K2EuMgSb2 [Pmc21] by r2SCAN+rVV10 shifted to the HSE06 gap => RI at 589 nm (along a) 2.69, b-axis refractive index at 589 nm 2.79, refractive index for 589 nm light polarised parallel to the c-axis 2.86
Rb3YSc2Te6 [C2/m] by r2SCAN shifted to the HSE06 gap with spin–orbit coupling => refractive index at 589 nm normal to the ab plane 2.65, b-axis refractive index at 589 nm 3.16, RI at 589 nm (along a) 3.17
orthorhombic thallium trifluoride (TlF3) [Pnma, No. 62] by r2SCAN shifted to the HSE06 gap => RI at 589 nm (along a) 1.87, b-axis refractive index at 589 nm 1.80, refractive index for 589 nm light polarised parallel to the c-axis 1.79
NpH4I5 [P1] by r2SCAN+rVV10 shifted to the HSE06 gap => refractive index for 589 nm light polarised at an angle of 16° to the a-axis 1.77, RI at 589 nm (vibration direction 25° from b) 2.20, refractive index (589 nm, 52° from c) 2.99